First-principles data

When InGa2P3 (space group P3m1) (+1.6% biaxial strain in the (0001) plane) is calculated with LDA, the mean atomic volume is 22.1 A^3/atom.